Simulation summary

We ran r2SCAN+rVV10 on the (0001) facet of silver bismuth sulfide [P$\bar{3}$m1] and found that its work function is 6.38 eV.
We ran r²SCAN on the (110) surface of FeTi2N3 [P21/m] and found that its work function is 3.26 eV.
When SnIn$_4$Mg$_2$Na$_8$GeTeSe$_4$S$_{11}$ [P1] is calculated with r²SCAN, the density is 3.30 g/cm^3, the E$_{compound}$ − E$_{competing}$ phases is 32 meV/atom and the cohesive energy is 3.37 eV/atom.
When Sn$_{11}$Hg$_4$Au$_4$Co$_{10}$Nb$_{11}$ [Amm2] is calculated with r2SCAN+rVV10, the mean atomic volume is 17.9 Å³/atom.
When the (111) facet of elpasolite CrNaRb$_2$F$_6$ is calculated with r2SCAN+U, the ionization potential is 4.26 eV.
We ran r2SCAN+rVV10 on Sc$_9$K$_2$CsTe$_{12}$ [C2/m] and found that its mean atomic volume is 29.0 Å³/atom.
When Be$_2$ZnS$_3$ [Fdd2] is calculated with HSE, the computed smallest valence-to-conduction band separation at the same k-point is 4.09 eV, the density is 3.11 g/cm^3 and the E$_{compound}$ − E$_{competing}$ phases is 25 meV/atom.
We ran r²SCAN on Ru$_{12}$W$_{13}$Mg$_4$ [I$\bar{4}$3m] (NSP calculation) and found that its mean atomic volume is 15.4 Å³/atom.
We ran GGA-PBEsol on Hg$_4$Hf$_6$C$_5$ [P$\bar{3}$m1] and found that its Wulff-averaged surface energy is 0.99 J m-2, its fractional area of the dominant set of symmetry-equivalent faces on the Wulff polyhedron is 58 %, its flatness of the Wulff polyhedron is 2.76, its particle elongation (Gibbs–Wulff construction) is 1, its sphericity of the Wulff shape is 0.73 and its nanoparticle formation energy (size 5 nm) is -0.555 eV/atom.
We ran PBEsol against the same mixture on Hf$_2$GeSi$_3$ [Pmmn] (compare: mixture) and found that its formation energy with respect to competing phases (PBEsol) is -35 meV/atom.
We ran HSE on AcCsTe$_2$ [P6$_3$/mmc] and found that its computed bandgap is 2.58 eV.
We ran r²SCAN on scandium tantalate [Cmmm] and found that its density is 6.76 g/cm^3, its E$_{compound}$ − E$_{competing}$ phases is 52 meV/atom and its cohesive energy is 7.32 eV/atom.